Calculated properties

1. monoclinic InSbSTe2 [No. 6], isolated sheet, 1-layer: MS-PBEl (remark: doubtful) electron affinity 4.72 eV
2. monoclinic Pb4AsI5 [No. 12], (100) facet, 9.6 Å thin film: LDA electron affinity 4.19 eV
3. monoclinic Si3CSn2 [No. 8], (010) facet, 3.8 Å thin film: optB88-vdW electron affinity 4.21 eV
4. Sr2Au2PAs [P-6m2], (11-20) surface, 11.0 Å film: GGA-PBEsol electron affinity 3.71 eV
5. orthorhombic Ag3PTe4 [No. 31], (110) facet, 11.3 Å thin film: r²SCAN electron affinity 4.28 eV
6. rhombohedral barium gold phosphide (Ba2AuP) [No. 160], (11-20) facet, 11.4 Å thin film: HISS+SOC electron affinity 2.00 eV
7. tetragonal Rb5Cl4I [No. 139], (100) facet, 9.6 Å thin film: GGA-PBEsol electron affinity 1.55 eV
8. YAgS2 [P-421m], (001) surface, 16.3 Å film: r²SCAN+SOC electron affinity 3.42 eV
9. orthorhombic Rb2KOCl [No. 63], (100) facet, 8.2 Å thin film: r²SCAN+D4 electron affinity 0.98 eV
10. triclinic Re2SSe2Te [No. 2], isolated sheet, 2-layer stack: rev-vdW-DF2 electron affinity 3.98 eV
11. francium thallium chloride (FrTlCl3), thin film exposing the (110) face, thickness ≈ 8 Å: HSE06 electron affinity 4.18 eV
12. tetragonal Mg2SeTe [No. 122], (110) facet, 4.4 Å thin film: HISS electron affinity 2.87 eV
13. CdI2-type SiS2, isolated sheet, 2-layer stack: HSE06+D3 electron affinity 4.74 eV
14. monoclinic magnesium molybdenum fluoride (MgMoF6) [No. 12], isolated sheet, 1-layer: r²SCAN+D3(BJ)-ATM electron affinity 6.03 eV
15. tungsten molybdenum sulfide (WMoS4), isolated sheet: HSE06 electron affinity 3.94 eV
16. HgGaSbTe [R3m], (11-20) surface, 6.6 Å film: MS0 electron affinity 4.61 eV
17. hexagonal Ca2Cu2PAs [No. 187], (11-20) facet, 6.1 Å thin film: HSE06 electron affinity 3.40 eV
18. MoTlOI4 [C2], sheet, 3 layers: HSE06 (remark: not the ground state) electron affinity 4.97 eV
19. tetragonal Cs3Ag2Cl3Br2 [No. 139], (100) facet, 10.2 Å thin film: r²SCAN electron affinity 2.47 eV
20. monoclinic tin platinum selenide (Sn2PtSe6) [No. 12], isolated sheet, 2-layer stack: r²SCAN+rVV10 electron affinity 4.83 eV
21. orthorhombic tin sulfide (SnS) [No. 36], isolated sheet, 2-layer stack: rVV10 electron affinity 3.45 eV [observed: SnS (Pnma): electron affinity 3.65 eV (single crystal, 300 K, XPS and IPES)]
22. orthorhombic Sr2SiO4 [No. 70], (010) facet, 7.6 Å thin film: GGA-PBEsol electron affinity 2.70 eV
23. orthorhombic magnesium cadmium sulfide (MgCdS2) [No. 33], (100) facet, 10.6 Å thin film: GGA-PBEsol electron affinity 4.00 eV
24. trigonal rubidium lithium rhodium bromide (Rb2LiRhBr6) [No. 164], (11-20) facet, 14.5 Å thin film: r²SCAN electron affinity 4.50 eV